cubic Mn₃Sn (space group Fm3̄m) | HSE12 (remark: not the ground state; doubtful: it includes the strain energy of another functional's geometry) | energy relative to the P63/mmc phase 154.3 meV per atom
tetragonal ThPb (space group P4/mmm) | r2SCAN+SOC | mean density of states in a window of roughly ±0.2 eV centred on EF 0.494 states/eV per atom | ⟨vF⟩ 3.833 10⁵ m/s